DFT results

Task: estimate the hybrid DFT (HSE06) result for Cd on Ge's site in diamond-cubic Ge [Fd-3m] (at the measured lattice, charge -1, spin 1/2, about Cs symmetry, nucleus: Ge with 3 Ge at 2.41 to 2.45 Å and 1 Cd at 2.52 Å, 4.12 Å from the atom with the most spin, mean of 2 alike) (remark: probably depends on the cell's size; sensitive to the k-mesh; the isotropic part lacks core polarization).
Answer: principal ⁷³Ge hyperfine value (smallest in size) -3.06 MHz, principal ⁷³Ge hyperfine value (middle in size) -3.38 MHz and principal ⁷³Ge hyperfine value (largest in size) -10.5 MHz